Computed values

Calculations on the reaction Ru(tmm)(CO)3 → C7H5O3Ru* + H* (by C-H scission; Ru(tmm)(CO)3 = tricarbonyl(trimethylenemethane)ruthenium) at a full inhibitor layer of trimethoxy(propyl)silane (bound by Si(nPr)(OMe)3 → SiC5H13O2* + CH2O* + ½ H2; 2.0 per nm²), less one molecule per cell, on clean (110) surface of tungsten (1.48 nm² periodic slab, gas held at 10 Pa) with transition-state theory on optB88-vdW//r2SCAN+rVV10 (remark: not checked against measurements; the reference layer relaxed to a lower form; with estimated vibrations) yield an Arrhenius Ea of the reaction from the adsorbed state at 250 °C of 0.25 eV, a log10 of the rate constant from the adsorbed state in s⁻¹ at 250 °C of 10.7, a log10 of the back-reaction rate constant in s⁻¹ at 250 °C of 5.7 and a log10 of the fraction of impinging molecules that react at 250 °C of 0.0.
Calculations on the reaction Mo(NtBu)2(NMe2)* + H2 → MoH(NtBu)2* + HNMe2 on amorphous Si3N4 with 4.3 NH2 and 4.3 NH per nm², carrying the product of N-H* + Mo(NtBu)2(NMe2)2 → N-Mo(NtBu)2(NMe2)* + HNMe2 (2.33 nm² cell, gas at 10 Pa) with transition-state theory on r2SCAN+rVV10 (remark: not checked against measurements; its edge-sharing tetrahedra may be unusually reactive; one patch of a glass that a learned potential made; the adsorbed and transition states count from slightly different forms of the surface; the reference surface relaxed to a lower form; the slab has a lower form) yield an Arrhenius Ea of the reaction from the adsorbed state at 250 °C of 1.31 eV, a log10 of the forward prefactor in s⁻¹ at 250 °C, with the adsorbed state as the initial state of 10.1 and a log10 of the rate constant from the adsorbed state in s⁻¹ at 250 °C of -2.5.
With transition-state theory on r2SCAN+rVV10, we obtain for the reaction O-H* + HfCp2Cl2 → O-Hf(C5H5)2Cl* + HCl (HfCp2Cl2 = dichlorobis(cyclopentadienyl)hafnium) at a full inhibitor layer of (dimethylamino)trimethylsilane (bound by SiMe3(NMe2) + H* → SiC3H9* + C2H7N; 2.8 per nm²), less one molecule per cell, on amorphous SiO2 with 4.1 OH/nm² (1.45 nm² periodic slab, gas held at 10 Pa) (remark: not checked against measurements; one patch of a glass that a learned potential made; the slab has a lower form; with estimated vibrations) an Arrhenius Ea of the reaction from the adsorbed state at 250 °C of 1.41 eV, a log10 of the forward prefactor in s⁻¹ at 250 °C, with the adsorbed state as the initial state of 11.7, a log10 of the rate constant from the adsorbed state in s⁻¹ at 250 °C of -1.8, a log10 of the back-reaction rate constant in s⁻¹ at 250 °C of 12.3, an Ea for desorption of the gaseous product (Arrhenius, 250 °C) of 0.32 eV and a log10(ν_des / s⁻¹) of the gaseous product at 250 °C of 15.6.
Calculations on the reaction Hf(NMe2)4 → C8H23HfN4* + H* (by C-H scission; Hf(NMe2)4 = tetrakis(dimethylamido)hafnium) at a full inhibitor layer of methanesulfonic acid (bound by MeSO3H → CH3SO3* + ½ H2; 5.7 per nm²) on clean (0001) surface of ruthenium (1.57 nm² periodic slab, gas held at 10 Pa) with transition-state theory on optB88-vdW//r2SCAN+rVV10 (remark: not checked against measurements; an inhibitor lifts off the surface, over an unknown barrier; includes a rearrangement of the surface; the inhibitors move aside, over an unknown barrier; with estimated vibrations) yield an Arrhenius Ea of the reaction from the adsorbed state at 250 °C of 0.48 eV, a log10 of the rate constant from the adsorbed state in s⁻¹ at 250 °C of 4.0 and a log10 of the fraction of impinging molecules that react at 250 °C of -7.9.
With transition-state theory on optB88-vdW//r2SCAN+rVV10, we obtain for the reaction [C4H7O]* + Mo(PhEt)2 → [C4H7O]Mo(PhEt)* + PhEt (Mo(PhEt)2 = bis(ethylbenzene)molybdenum) at a full inhibitor layer of butanal (bound by butanal → C4H7O* + ½ H2; 5.6 per nm²), less one molecule per cell, on clean TiN (100) facet (1.78 nm² periodic slab, gas held at 10 Pa) (remark: not checked against measurements; from a constrained structure, not a true saddle; the true top may be higher; with estimated vibrations) an Arrhenius Ea of the reaction from the adsorbed state at 250 °C of 1.35 eV, a log10 of the rate constant from the adsorbed state in s⁻¹ at 250 °C of -0.2 and a log10 of the fraction of impinging molecules that react at 250 °C of -13.5.
Calculations on the reaction Hf(NMe2)4 → HfC8H24N4(H)* (in which the surface's O-H bond parts, with what it took from the surface in brackets; Hf(NMe2)4 = tetrakis(dimethylamido)hafnium) at a full inhibitor layer of hexanethiol (bound by HexSH + OH* → C6H13S* + H2O; 4.2 per nm²), less one molecule per cell, on amorphous HfO2 with 6.7 OH/nm² (1.19 nm² periodic slab, gas held at 10 Pa) with transition-state theory on rev-vdW-DF2//r2SCAN+rVV10 (remark: not checked against measurements; from a constrained structure, not a true saddle; one patch of a glass that a learned potential made; the reference layer relaxed to a lower form; the top may be a constrained point on the way into the layer; with estimated vibrations) yield an Arrhenius Ea of the reaction from the adsorbed state at 250 °C of 0.43 eV, a log10 of the rate constant from the adsorbed state in s⁻¹ at 250 °C of 7.9, a log10 of the back-reaction rate constant in s⁻¹ at 250 °C of 12.7 and a log10 of forward reaction events per site per second at 250 °C, disregarding the reverse reaction of -2.2.
With transition-state theory on r2SCAN+rVV10, we obtain for the reaction OH* + HCOOH → O2CH* + H2O on amorphous Al2O3 with 7.2 OH per nm² (1.11 nm² cell, gas at 10 Pa) (remark: this method missed its lab check on sticking probabilities; includes a surface proton's move; one patch of a glass that a learned potential made; the slab has a lower form; with estimated vibrations) an Arrhenius Ea of the reaction from the adsorbed state at 250 °C of 0.22 eV, a log10 of the forward prefactor in s⁻¹ at 250 °C, with the adsorbed state as the initial state of 13.1 and a log10 of the rate constant from the adsorbed state in s⁻¹ at 250 °C of 11.0.
With transition-state theory on r2SCAN+rVV10, we obtain for the reaction [C2H3O2]* + AlMe2(OiPr) → Me* + [C2H3O2]AlMe(OiPr)* (AlMe2(OiPr) = isopropoxodimethylaluminium) at a full inhibitor layer of acetic acid (bound by AcOH → C2H3O2* + ½ H2; 6.7 per nm²), less one molecule per cell, on clean (111) surface of copper (1.48 nm² periodic slab, gas held at 10 Pa) (remark: not checked against measurements; with estimated vibrations) an Arrhenius Ea of the reaction from the adsorbed state at 250 °C of 0.69 eV, a log10 of the forward prefactor in s⁻¹ at 250 °C, with the adsorbed state as the initial state of 13.1, a log10 of the rate constant from the adsorbed state in s⁻¹ at 250 °C of 6.4, a log10 of the back-reaction rate constant in s⁻¹ at 250 °C of -1.6 and a log10 of forward reaction events per site per second at 250 °C, disregarding the reverse reaction of 4.3.